First-principles data

An O atom (of a hydroxyl; neighbours Zn at 1.97 Å (which has 4 O), Zn at 2.10 Å (5 O), In at 2.18 Å (6 O); H at 0.993 Å; 0.99 Å from the defect) at interstitial H (charge -1; as a hydroxyl; nearest metals Zn at 2.4 Å, Zn at 2.5 Å, Zn at 2.6 Å, In at 2.6 Å and Ga at 2.8 Å) in InGaZnO4 in the amorphous state was studied in r2SCAN (remark: such values missed their lab check; a learned potential made the glass; it may ionize in a larger cell; metals trap two of the electrons, and in HSE06 such forms are almost never as stable as charge +1), where its ¹⁷O quadrupolar coupling constant C_Q equals -4.44 MHz and its η (EFG) equals 0.30.